HSE06 gives Na3 Nd2 Se6 Tb1 (C2/m) (remark: 4f levels left out) a theoretical minimum direct energy gap of 2.95 eV.